hydroxylated monoclinic HfO2(-111), with 2.3 terminal OH and 2.3 bridging OH per nm², surface Hf atom (bonded to 6 O, and to O of the adsorbate; 1.6 Å below the adsorbate-free surface's top heavy atom) beside intact adsorbed RuCpEt(CO)2, coverage 0.76 per nm²
functional: PBEsol ΔSCF on r2SCAN+rVV10 geometries
remark: its lab check passed, but had no case like this; less sure for a transition metal in a compound
ΔE_B(Hf 4f7/2) relative to the substrate line: 0.27 eV